Simulation summary

crystal  system  method  entropy at 298 K and 1 bar relative to the separated reactants [J/(mol K)]  total Hirshfeld charge on the first reactant's atoms [e]
an intermediate of the gas-phase ligand exchange Al(CH3)2Cl + AlI3 → Al(CH3)2I + AlClI2  singlet, with both the old and the new bonds  ωB97X-D3(BJ)  -174.3  0.03